Computed values

HfTi3 (space group P4/mmm) was studied in r2SCAN+SOC, where its formation energy from the elements equals 0.1 eV atom⁻¹.
When CaF2 (Fm-3m) is measured, the formation enthalpy is -290.3 kcal/mol, or -4.196 eV/atom. Within DFT-r2SCAN, PbCl2-type CaF2 is found to have a formation energy from the elements of -4.2 eV atom⁻¹.
Within DFT (LDA), Mo4S7Te (space group #160) is found to have a formation energy from the elements of -0.9 eV atom⁻¹.
Within DFT-HSE06, AgMg2BO4 (space group I-42m) is found to have a formation energy from the elements of -2.1 eV atom⁻¹.
Within PET-OMat-S (machine-learned potential), Ta3Li2 (space group #139) is found to have a formation energy from the elements of 0.3 eV atom⁻¹.
Within PET-OMAD-S (machine-learned potential), Ti3NbAl4 (space group #12) is found to have a formation energy from the elements of -0.4 eV atom⁻¹.
Within vdW-DF-C09, VW2CN2 (space group #5) (remark: doubtful: it includes the strain energy of another functional's geometry) is found to have a formation energy from the elements of -0.9 eV atom⁻¹.
Hf2Ir (space group #139) was studied in DFT-HSE06, where its formation energy from the elements equals -0.7 eV atom⁻¹.
K2RbOBr (space group #123) was studied in DFT (LDA), where its formation energy from the elements equals -1.7 eV atom⁻¹.
InGa3AsSb3 (space group #156) was studied in revTPSS (remark: doubtful: it includes the strain energy of another functional's geometry), where its formation energy from the elements equals -0.1 eV atom⁻¹.
Within vdW-DF-cx, ZrRh2Li (space group #123) is found to have a formation energy from the elements of -0.6 eV atom⁻¹.
Within DFT-HSE06, Mg6CdZnS8 (space group #123) is found to have a formation energy from the elements of -1.3 eV atom⁻¹.
Within DFT-r2SCAN, Mg3Hf3Cu3Zn2In (space group #44) is found to have a formation energy from the elements of -0.1 eV atom⁻¹.
Within RPA@r2SCAN, NbGaN2 (space group P3m1) (remark: doubtful: it includes the strain energy of another functional's geometry) is found to have a formation energy from the elements of -0.4 eV atom⁻¹.
Within DFT-PBEsol, Mg4Mn4Sn3Ge (space group #107) is found to have a formation energy from the elements of -0.1 eV atom⁻¹.
Within DFT-r2SCAN, CuSbTe (space group Pnma) is found to have a formation energy from the elements of -0.1 eV atom⁻¹.
Within DFT-r2SCAN, Ti3NbIr2 (space group #65) is found to have a formation energy from the elements of -0.7 eV atom⁻¹.
Sr2CaIn3Bi6 (space group C2/m) was studied in PET-MAD-S 1.6 (machine-learned potential), where its formation energy from the elements equals -0.5 eV atom⁻¹.
Within DFT-r2SCAN, Au3GeBi2 (space group #139) is found to have a formation energy from the elements of 0.1 eV atom⁻¹.
Within vdW-DF, HfAg2In (space group #10) is found to have a formation energy from the elements of 0.1 eV atom⁻¹.
Within PET-OMat-S (machine-learned potential), Sc2HfSe4 (space group #65) is found to have a formation energy from the elements of -1.6 eV atom⁻¹.
MgCdZn3Te5 (space group #160) was studied in SG4, where its formation energy from the elements equals -0.4 eV atom⁻¹.
Cu2TiP2 (space group #164) was studied in TPSS (remark: doubtful: it includes the strain energy of another functional's geometry), where its formation energy from the elements equals -0.5 eV atom⁻¹.
Ba2CoSi (space group #160) was studied in DFT-HSE06, where its formation energy from the elements equals 0.0 eV atom⁻¹.